DFT results

## monoclinic Bi2Te2Se (space group P2_1/m), (001) surface plane, 11.9-Å-thick slab
HSE06 hybrid DFT results
electron affinity: 3.82 eV